a-InGaZnO₄ (cooling rate 3 K/ps), O atom (bonded to 2 In and 1 Zn; 3.26 Å from the defect) at an O vacancy (charge 0; the missing O was bonded to 1 In, 1 Ga and 2 Zn; nearest metals Ga at 1.6 Å, Zn at 1.9 Å, Zn at 2.5 Å, In at 2.5 Å and Ga at 3.5 Å) by DFT (r2SCAN) (remark: such values missed their lab check; a learned potential made the glass) → C_Q(¹⁷O) 5.58 MHz, asymmetry η_Q of the quadrupole coupling tensor 0.61
bare Ru(0001), (cyclopentadienyl)tris(dimethylamido)hafnium adsorbed on a full inhibitor layer of methanethiol (bound by MeSH → CH3S* + ½ H2; 6.3 per nm²), 1.57 nm² cell by r2SCAN+rVV10 (remark: not checked against measurements) → molecular adsorption energy (negative if bound) -0.70 eV
Mo₂N (dimolybdenum nitride) (No. 141), oxygen atoms randomly occupying nitrogen lattice sites, 3.1 per 100 lattice sites, or 9% of the N sites by r2SCAN on PBEsol geometries (remark: the perfect host distorts too; even the perfect host changes shape in PBEsol, so it may not keep this structure) → g(E_F), electronic density of states per atom at the Fermi level 0.56 states/(eV atom)
AlEt3 adsorbed on hydroxylated monoclinic HfO2(-111), with 2.3 terminal OH and 2.3 bridging OH per nm², coverage 0.76 per nm², intact by RPBE-D3//r2SCAN+rVV10 (remark: not checked against measurements; counts from the monomer, though the vapour can be largely dimers; a bond of the surface opens) → E_ads (negative for stable adsorption) -1.80 eV
the reaction CCC(C)O* → CCO* + C2* on Mo(321) by harmonic transition-state theory on r2SCAN+rVV10//rev-vdW-DF2 (remark: the same calculation in rev-vdW-DF2 missed its lab check on barriers) → log10(k_f/s⁻¹) at 200 °C 10.8, log10(k_f/s⁻¹) at 300 °C 11.2, log10(k_f/s⁻¹) at 400 °C 11.5, log10 k_b (s⁻¹ per site, unit coverages) at 300 °C 5.2
quartz (silica) (No. 154), Cuᵢ-N(O) complex, charge -1, spin 1/2, about C1 symmetry, nucleus: O with 2 Si at 1.60 to 1.74 Å and 1 Cu at 2.36 Å, 2.36 Å from the atom with the most spin by DD-PBE0 on HSE06 geometries (remark: this charge is never the stable one) → isotropic ¹⁷O hyperfine constant A_iso -169 MHz, ¹⁷O anisotropic HFCC A_aniso (A∥ = A_iso + 2A_aniso) -26.2 MHz, ¹⁷O nuclear quadrupole coupling e²Qq/h -4.48 MHz, spin-up minus spin-down electron count in the atom's Voronoi cell 0.165 electrons
silicon-I, Cᵢ-C(Si) complex, charge 0, D2d symmetry, local vibrational mode: the 3rd highest of 3 by DFT (r2SCAN) (remark: the ground state's spin is unsure) → Δω_harm (¹²C→¹³C at both defect C atoms) -10.7 cm^-1
Si substituting for Ru in amorphous Ru₇₀Ta₃₀, mean over sites by DFT (r2SCAN) (remark: this method missed its lab check; a learned potential made the glass; sites were chosen for an easy hop of the host's atom) → relative activation energy for vacancy hopping vs Ru (barrier difference less binding) -0.24 eV
Nb-doped m-Hf₀.₅Zr₀.₅O₂ (space group P21/c), 12.5% Nb and 3.12% charge-compensating vacancies on the cation sites, stress-free, one quasi-random Zr14Hf13Nb4O64 cell by r2SCAN+rVV10 → monoclinic angle 99.3 degrees, cell volume divided by the number of cation sites 34.28 Å^3
Ce-alloyed polar Pca2₁ ZrO₂ with Ce on 6.25% of cation sites, clamped to the polar phase's (111) plane at +2% biaxial strain, in its own lowest orientation, one quasi-random Zr30Ce2O64 cell by HSE06 on r2SCAN+rVV10 geometries (remark: not checked against measurements) → offset of the highest occupied level from that of the polar Pca2_1 film, aligned at the anions 0.00 eV, ΔE_C relative to the polar Pca21 film (aligned at the anions) 0.00 eV
cubic yttrium oxide, Ce(Y), on the 8a site with 6 O neighbours at a mean 2.28 Å by hybrid DFT (HSE06) (remark: not checked against measurements) → max. stable charge state q 1 e
NO on H-terminated Si₀.₅Ge₀.₅(100)-(2×1), with one H per dimer atom, coverage 0.82 per nm², reacted: its N on 1 Ge and 1 Si, inserted into a surface bond, and in the surface 1 Ge-Si bond opened by rev-vdW-DF2//r2SCAN+rVV10 (remark: not checked against measurements; one random arrangement of the alloy; other products may be lower) → reactive adsorption energy from the gas (negative if exothermic) -1.07 eV
bare Pnma-NiSi(010) (shortest cell edge along b), B atom (bonded to 4 H and B, and to 2 Ni of the surface) of intact adsorbed B2H6, coverage 0.89 per nm² by PBEsol ΔSCF on r2SCAN+rVV10 geometries (remark: not checked against measurements; the thin slab distorts; the surface is metastable, as it has a lower form; at best metastable, as a reacted form is lower; a bond of the surface opens) → B 1s XPS chemical shift vs. B bonded to 4 H and B in B₂H₆ vapor with the adsorbate-free substrate's work function added -1.69 eV
sinoite (disilicon dinitride oxide), Hᵢ, charge 0, spin 1/2, about Cs symmetry, nucleus: O with 2 Si at 1.62 to 1.63 Å, 2.81 Å from the atom with the most spin by hybrid DFT (HSE06) (remark: this charge is never the stable one) → smallest-magnitude principal value of the ¹⁷O hyperfine tensor 0.60 MHz, ¹⁷O HFC principal value A_ii (second largest in magnitude) 0.77 MHz, ¹⁷O HFC principal value A_ii (greatest in magnitude) -2.51 MHz, core-polarization contribution to the ¹⁷O isotropic hyperfine coupling constant 0.61 MHz
amorphous phase of In-Ga-Zn-O with 1:3:6 cation stoichiometry, O atom (neighbours Ga at 1.80 Å (which has 4 O), Zn at 1.90 Å (4 O), Zn at 2.13 Å (5 O)), defect-free, quenched sample 2, 1 eV broadening, energy scale calibrated to ZnO's measured peak by LAK with a full core hole on r2SCAN geometries (remark: not checked against measurements; a learned potential made the glass) → absolute height of the 1st of 3 peaks in the oxygen K-edge absorption spectrum 0.89 Mb, σ_peak (O K-edge, 2nd of 3 peaks) 0.87 Mb, σ_abs at the 3rd of 3 O K-edge peaks 0.33 Mb